First-principles data

* W17InAs2 in P4/mmm: r2SCAN magnetization M 0.00 μB/atom
* MgScZr3CN4 in Imm2: r2SCAN magnetization M 0.00 μB/atom
* TaMnRu2 in Fm-3m, elements: metals: r2SCAN minimum swap energy ΔE_swap over pairs of unlike atoms 0.05 eV
* Ag3Po4Ta in P-43m, no. 215: r²SCAN+rVV10 elastic shear modulus 9 GPa, E 23 GPa